{"formula": "V (100) (Im-3m) grown on GaSb (100) (F-43m), fit 2", "xc": "r2SCAN+rVV10", "minimum interfacial distance [Å]": 2.57, "dipole-induced potential shift at the interface [eV]": -0.0863}